First-principles data

Q: What does v2-sregTM give for Al2CoFe4 (space group R-3m)?
A: The density of states N(E) averaged over approximately EF ± 0.2 eV is 0.727 states/eV per atom, the spin polarization around the Fermi energy is -17.06 % and the maximum local spin moment is 2.167 μ_B.

Task: estimate the DFT-r2SCAN result for Cu4Ag3 (space group I4/mmm) ((001) in-plane biaxial strain of -3%, no out-of-plane cell relaxation).
Answer: density of states N(E) averaged over approximately EF ± 0.2 eV 0.276 states/eV per atom, E_strained − E_unstrained 22.74 meV/atom and average in-plane stress (σxx + σyy)/2 (tensile > 0) -9.029 GPa

Task: estimate the DFT-PBEsol result for Ba2PtNiS6 (space group Fm-3m) (at 1 GPa).
Answer: density of states N(E) averaged over approximately EF ± 0.2 eV 1.081 states/eV per atom

Q: What does DFT (LDA) give for SrPd2AsP3 (space group Imm2) (-1.6% biaxial strain in the (010) plane)?
A: The density of states N(E) averaged over approximately EF ± 0.2 eV is 0.176 states/eV per atom, the E_strained − E_unstrained is 6.287 meV/atom and the average in-plane stress (σxx + σyy)/2 (tensile > 0) is -3.416 GPa.

Q: What does r²SCAN+D3(BJ) give for W3Si2 (space group P4/mbm)?
A: The density of states N(E) averaged over approximately EF ± 0.2 eV is 0.520 states/eV per atom.

Q: What does vdW-DF2 give for A15 trivanadium silicide (space group Pm-3n) (uniaxial [111] strain of +1.5%, laterally clamped)?
A: The density of states N(E) averaged over approximately EF ± 0.2 eV is 1.640 states/eV per atom, the E_strained − E_unstrained is 1.819 meV/atom and the uniaxial stress (tension positive) is 3.395 GPa.

Q: What does DFT-r2SCAN give for GaZn2Ca (space group R-3m) (lattice fixed to that of CaCu2Ga)?
A: The density of states N(E) averaged over approximately EF ± 0.2 eV is 0.402 states/eV per atom, the average Fermi velocity is 7.199 10⁵ m/s, the Hill shear modulus is 30.60 GPa, the Young's modulus (Voigt–Reuss–Hill average) is 80.11 GPa, the elastic stiffness constant C11 is 158.3 GPa and the elastic stiffness constant C12 is 53.12 GPa.

Task: estimate the DFT-PBEsol result for Ag5Sn2 (space group P-1).
Answer: density of states N(E) averaged over approximately EF ± 0.2 eV 0.321 states/eV per atom